DFT results

SOGGA gives La4SSbTe2 in P2/m a density of states within about 0.4 eV of the Fermi level of 0.538 states/eV per atom.

DFT-r2SCAN gives a neutral Ta-on-Se antisite in In2Se6Ta3 in C2 (33-atom cell) a density of states within about 0.4 eV of the Fermi level of 0.277 states/eV per atom.

r2SCAN+SOC predicts that Au2Ge2LaY in Imm2 has a density of states within about 0.4 eV of the Fermi level of 0.393 states/eV per atom.

DFT-HSE06 gives a neutral Ni-on-Cu antisite (4-fold site) in As4Cu3NiSr2 in P-4m2 (30-atom cell) a density of states within about 0.4 eV of the Fermi level of 0.336 states/eV per atom.